ordered Cd0.25Hg0.25Zn0.5S0.5Se0.5 in P3m1, (3,3) superlattice
functional: DFT (PBEsol)
theoretical band gap: 0.45 eV

ordered Al0.5Ga0.5As in P3m1, (1,1) superlattice
functional: HSE06 hybrid DFT
theoretical band gap: 1.55 eV

ordered Ta0.5Nb0.5MoAs2 in Pm, (1,1) superlattice
functional: TPSS
electronic DOS in a window of about ±0.4 eV centered on the Fermi energy: 0.553 states/eV per atom

ordered LiTa0.5Nb0.5O3 in R3, (2,2) superlattice
functional: GLLB-SC
remark: doubtful
electron effective mass m*: 1.66 m₀